[PET-MAD-S 1.6 (machine-learned potential)] ordered MgS0.25Se0.5Te0.25 (space group I-42m): heat of formation = -1.41 eV/atom
[MS-PBEl] ordered Pb2SnS1.5Se1.5 (space group Cm): average electron effective mass = 0.14 m₀
[MS-B86bl] InAl3SbAs3 (space group P3m1): volume = 26.3 Å3/atom
[TM] MgSb4O8 (space group P-1): m_h* (harmonic average over directions) = 1.515 m₀, median optical excitation energy = 5.314 eV